DFT results

A Cu atom occupying an Al lattice site in yttrium aluminum garnet (YAG) (on the 16a site with 6 O neighbours at a mean 1.92 Å) was studied in r2SCAN (remark: the spin is unsure), where its local moment on the Cu atom (charge 0, in its PAW sphere) equals 1.01 μB and its local moment on the Cu atom (charge -1, in its PAW sphere) equals 0.71 μB.